First-principles data

formula & system & method & remark & result \\
\hline
clean (10$\bar{1}$0) facet of wurtzite-structure ZnO & ligand transfer O* + SOBr2 → O-SOBr* + Br*, which hands Br to a top Zn atom (originally bonded to 3 O), 1.34 nm² surface cell & RPBE//r2SCAN+rVV10 & not checked against measurements; other bonds change too & reaction energy referenced to the separated reactants -1.81 eV \\
dissociation of adsorbed SiHBr$_{3}$ into adsorbed SiHBr$_{2}$ and Br on Si/Ti-terminated C54 TiSi$_{2}$(131) (a < b < c setting) & - & rev-vdW-DF2 & not checked against measurements & reaction energy with each species adsorbed separately -2.34 eV \\
surface reaction N$_{2}$H$_{4}$(ads) → 2 NH$_{2}$(ads) on Rh(111) with 1.9 preadsorbed Cp ligands per nm² & surface cell area 1.57 nm² & RPBE//rev-vdW-DF2 & not checked against measurements & reaction energy with each species adsorbed separately -1.09 eV \\
bare Au(111) & reaction WF6 → WF5* + F* (dissociative adsorption), 1.16 nm² cell & r2SCAN+rVV10 & not checked against measurements; a structure isn't fully relaxed & energy of reaction, from isolated reactants to product 1.53 eV \\
the reaction NH2NH* → NH2* + NH* on Ir(100) & - & r2SCAN+rVV10//rev-vdW-DF2 & not checked against measurements & reaction energy with each species adsorbed separately -1.69 eV \\
fivefold-coordinated site on the α-AlF$_{3}$ (01$\bar{1}$2) surface & ligand transfer F* + Al(C2H5)3 → C2H5* + AlF(C2H5)2, which hands C2H5 to a top Al atom (originally bonded to 5 F), 1.92 nm² surface cell & r2SCAN+rVV10 & not checked against measurements; the product has a lower form & reaction energy from the most strongly bound state found to the separated products 3.50 eV \\
splitting of chemisorbed CHCC into adsorbed CCC and a hydrogen adatom on Si-terminated Mo$_{5}$Si$_{3}$(110) & - & optB88-vdW//rev-vdW-DF2 & not checked against measurements & reaction energy with each species adsorbed separately -0.09 eV \\
CH$_{2}$C(CH$_{2}$)N* → CH$_{2}$C(CH)N* + H* on the Ni/Si-terminated NiSi(010) surface (lattice parameters b < a < c) & - & rev-vdW-DF2 & not checked against measurements & reaction energy with each species adsorbed separately 0.55 eV \\
CH$_{3}$N(C)CHCO* → CH$_{3}$N(C)CH* + CO* on Co(0001) & - & rev-vdW-DF2 & not checked against measurements & reaction energy with each species adsorbed separately -0.15 eV \\
Ru(10$\bar{1}$0) with its terrace covered by 1.1 O per nm² & etch step *RuO3 + *O → RuO4(g) (the Ru is an adatom, and takes O from the terrace), 0.92 nm² surface cell & r2SCAN+rVV10 & not checked against measurements; r2SCAN+rVV10's magnetism here may be an artefact & ΔE$_{rxn}$ including desorption of the products 7.84 eV \\
reaction Ru(tmm)(CO)2* → Ru(CO)2* + tmm* on Al/Ru-terminated RuAl(110) & tmm: trimethylenemethane & optB88-vdW//rev-vdW-DF2 & this method puts whole depositions too far uphill & reaction energy with each species adsorbed separately -0.01 eV \\
the reaction CH3CH2CH3* → CH3CHCH3* + H* on Al-terminated NiAl(100) & - & RPBE//rev-vdW-DF2 & not checked against measurements & reaction energy with each species adsorbed separately -0.24 eV \\